Computed values

Within optB88-vdW, LiIn3 in Pm-3m is found to have a density of states within about 0.4 eV of the Fermi energy of 0.398 states/eV per atom. Within DFT (PBEsol), a Sb(As)^0 center (next to 1 Ga and 3 In) in InGa6As2Sb5 in R3m (simulation box of 42 atoms) is found to have a density of states within about 0.4 eV of the Fermi energy of 0.047 states/eV per atom. A P(Se) center (next to 2 Ge and 1 Sn) in ordered Sn0.5Ge0.5Se2 in P2/m (1 of 16 replaced) was studied in r2SCAN+D3(BJ), where its density of states within about 0.4 eV of the Fermi energy equals 0.358 states/eV per atom. ordered Hf0.25Zr0.75N in Pmmm was studied in DFT (PBE), where its density of states within about 0.4 eV of the Fermi energy equals 0.314 states/eV per atom. A Se(Ni)^0 center in NiSbSe in P213 (simulation box of 24 atoms) was studied in r2SCAN meta-GGA, where its density of states within about 0.4 eV of the Fermi energy equals 0.434 states/eV per atom. Within DFT (PBE), Ni substituting for Pd in PdPb2 in I4/mcm (1 in 8) is found to have a density of states within about 0.4 eV of the Fermi energy of 0.501 states/eV per atom. Within DFT (PBEsol), a neutral Pd-on-Ga antisite (9-fold site) in PdGa5 in I4/mcm (48-atom cell) is found to have a density of states within about 0.4 eV of the Fermi energy of 0.291 states/eV per atom. Within r2SCAN+rVV10, a neutral Mg vacancy in hcp Mg in P63/mmc (36-atom cell) is found to have a density of states within about 0.4 eV of the Fermi energy of 0.369 states/eV per atom. Ti2Ta2NbVC6 in Amm2 was studied in optB88-vdW, where its density of states within about 0.4 eV of the Fermi energy equals 0.400 states/eV per atom. Within r2SCAN+SOC, a Sb(Ge) center (site 1 of 2) in CuGaGe2O6 in R3 (1 of 8 replaced) is found to have a density of states within about 0.4 eV of the Fermi energy of 0.132 states/eV per atom. NiRu2Al3 in P-3m1 was studied in revPBE, where its density of states within about 0.4 eV of the Fermi energy equals 0.265 states/eV per atom. A N(C) center (site 2 of 2) in Si4C3Ge in P-4m2 (1 of 12 replaced) was studied in DFT (PBEsol) (remark: doubtful), where its density of states within about 0.4 eV of the Fermi energy equals 0.202 states/eV per atom.